| crystal | space group | case | functional | remark | E$_{surf}$ [J m⁻²] |
|---|---|---|---|---|---|
| SnAu$_2$Sc$_2$ | P4/mbm | (111) surface plane | DFT-r2SCAN | - | 1.20 |
| chalcopyrite CuBSe2 | I-42d | (102) surface | DFT-PBEsol | - | 0.44 |
| TcIn$_{31}$Te$_{16}$Se$_{32}$ | Cm | (001) surface plane | r²SCAN+rVV10 | - | 0.42 |
| Ni$_5$CoY$_2$ | R3m | (01-12) surface plane | DFT-r2SCAN | - | 1.75 |
| Al$_{12}$InSc$_{11}$N$_{24}$ | Pm | (010) surface plane | DFT-r2SCAN | - | 1.79 |
| Ti$_3$C$_2$P | P6$_3$/mmc | (10-12) surface plane | DFT-r2SCAN | - | 2.18 |
| Pb$_2$Cs$_2$Te$_3$ | I2$_1$3 | (110) surface plane | r²SCAN+rVV10 | - | 0.17 |
| CrTbTeO$_6$ | P-31c | (10-13) surface plane | r²SCAN+U | may be polar | 1.38 |
| Dy2O3 | Ia-3 | (111) surface | DFT-r2SCAN | - | 1.10 |
| Fe$_3$Zr$_2$Si | P6$_3$/mmc | (11-21) surface plane | DFT-r2SCAN | - | 2.42 |
| InCo$_2$Dy$_2$ | Cmmm | (010) surface plane | DFT-r2SCAN | - | 1.14 |
| Sn$_4$In$_7$Cd$_4$NiAs$_{16}$ | I-4 | (001) surface plane | r²SCAN+rVV10 | - | 0.80 |